{"formula": "V_O–N complex near the a-SiO2/a-InGaZnO4 interface, model 2", "case": "6.6 Å into the amorphous InGaZnO4 from interface 1", "xc": "r2SCAN", "remark": "one site in one model; shallow levels aren't counted; includes a wider rearrangement of the stack", "stable charge with the Fermi level at the VBM of amorphous InGaZnO4 [e]": 4, "stable charge with the Fermi level at the CBM of amorphous InGaZnO4 [e]": -1}